TiGe2 (010)/RbLaS2 (0001) interface by r2SCAN+rVV10 => shortest interfacial contact distance 3.53 angstrom, interface dipole potential 2.30 eV